| Formula | Case | Theory | Remark | BE(C 1s) relative to the Fermi edge with single-line experimental calibration [eV] |
|---|---|---|---|---|
| uncovered (111) face of iridium | C atom (bonded to 2 C and Co, and to Ir of the surface) of intact adsorbed dicobalt hexacarbonyl tert-butylacetylene, adsorbate coverage of 0.63 per nm² | r²SCAN ΔSCF on r²SCAN+rVV10 geometries | its lab check passed, but had no case like this; partly dissociated, with a bond stretched by over 18%; at best metastable, as a reacted form is lower | 283.63 |